Calculated properties

Q: What does DFT-HSE06 give for ZrPd7 (space group Fm-3m) (at 3 GPa)?
A: The theoretical band gap is 0.0 eV.